p(2×2) asymmetric-dimer reconstruction of clean Ge(100), surface Ge atom (bonded to 3 Ge, and to W of the adsorbate; 0.5 Å below the adsorbate-free surface's top heavy atom) beside intact adsorbed WF6, surface coverage 0.78 nm⁻²
functional: HSE06 ΔSCF on r2SCAN+rVV10 geometries
remark: its lab check passed, but had no case like this; partly dissociated, with a bond stretched by over 18%; a 3p hole stands in for the 3d one
core-level Ge 3d5/2 binding energy (from the vacuum level of the adsorbate-free surface, calibrated to one measured line): 33.68 eV
core-level Ge 3d5/2 binding-energy shift (relative to the substrate's own line): -0.14 eV